Simulation summary

We ran r²SCAN on La2Rh2In [P4/mbm] and found that its E_f is -0.78 eV/atom.